Computed values

Q: What does G0W0@ωB97X-D3(BJ)//ωB97X-D3(BJ) give for gaseous MgCl(OH) (name: chloro(hydroxo)magnesium) (remark: not checked against measurements)?
A: The binding energy of occupied level 2 (counted from the highest, with levels of like energy grouped) is 11.6 eV, the binding energy of occupied level 3 (counted from the highest, with levels of like energy grouped) is 12.7 eV, the binding energy of occupied level 4 (counted from the highest, with levels of like energy grouped) is 16.6 eV, the binding energy of occupied level 5 (counted from the highest, with levels of like energy grouped) is 24.1 eV and the binding energy of occupied level 6 (counted from the highest, with levels of like energy grouped) is 29.7 eV.